DFT results

lithium magnesium germanate (Pmn2$_{1}$, no. 31)
functional: derived from the RPA on the volume (on r2SCAN's orbitals)
density by the RPA: 3.386 g/cm³

γ-dicalcium silicate (Pnma, no. 62)
functional: derived from the RPA on the volume (on r2SCAN's orbitals)
density by the RPA: 2.968 g/cm³
experiment: density = 2.96 g/cm³ (γ, powder, X-ray diffraction)

AgIn$_{2}$AsSe$_{2}$ (I$\bar{4}$m2, no. 119)
functional: derived from the RPA on the volume (on r2SCAN's orbitals)
density by the RPA: 5.66 g/cm³

HfCuSiAs (P4/nmm, no. 129)
functional: derived from the RPA on the volume (on r2SCAN's orbitals)
density by the RPA: 9.00 g/cm³

SrSiN$_{2}$ (P2$_{1}$/c, no. 14)
functional: derived from the RPA on the volume (on r2SCAN's orbitals)
density by the RPA: 4.362 g/cm³

AgCuCdSiTe$_{4}$ (I$\bar{4}$, no. 82)
functional: derived from the RPA on the volume (on r2SCAN's orbitals)
density by the RPA: 5.81 g/cm³